Compound; Symmetry; Method; Mixing energy relative to Pt₅PdS₁₂ and Pt₅PdTe₁₂ in the C2/m structure [meV per atom]
triclinic PdPt₅S₈Te₄; #1; r²SCAN+D3(BJ); 41.62